DFT results

compound, symmetry, case, theory, Hg nearest-neighbour distance at the dislocation core (q = 0) [angstrom], "Löwdin Q(Hg), core site, charge state 0 [e]", "distance from the dislocation core center to the most stable site, q = 0 [angstrom]", "excess Voronoi volume of its most stable site in the clean dislocation core, for charge state 0 [%]"
ZnO, P63mc, "Hg_Zn at the perfect basal screw dislocation, Burgers vector 1/3⟨11-20⟩, line along ⟨11-20⟩, core structure: shuffle set, in the middle of a six-membered ring, one defect per 12.9 Å of line", r2SCAN, 2.23, 1.25, 1.3, -0.4